First-principles data

* CaB4S7 (space group Pmn2_1, #31), native B interstitial (B_i), growth conditions giving the lowest defect formation energy: r²SCAN with HSE06 band edges (remark: further charges may be stable) formation energy in the -3 charge state with the Fermi level at the valence band maximum 11.73 eV
* La6Mg2Ag (space group C2/m, #12): r²SCAN Vzz at the Mg nucleus 0.81 ×10²¹ V/m², magnesium electric field gradient (EFG) asymmetry parameter 0.12, modulus of the magnesium nuclear quadrupole coupling e²Qq/h 3.88 MHz, highest-frequency Mg NQR line 1.16 MHz, Vzz at the Ag nucleus 2.73 ×10²¹ V/m², silver electric field gradient (EFG) asymmetry parameter 0.37
* Ge, substitutional In atom neighboring a substitutional Ga atom (InGe–GaGe): r²SCAN transition level ε(0/-1) measured from the VBM 0.05 eV, transition level ε(-1/-2) measured from the VBM 0.25 eV
* amorphous SiO2/largely crystalline HfO2 with a layer of V oxide at 10.9×10¹⁴ cations/cm²: r²SCAN (remark: a learned potential made the glass; this method failed its lab check) threshold voltage shift ΔVth -0.652 V, per-cation energy referenced to the corresponding crystalline oxide -0.039 eV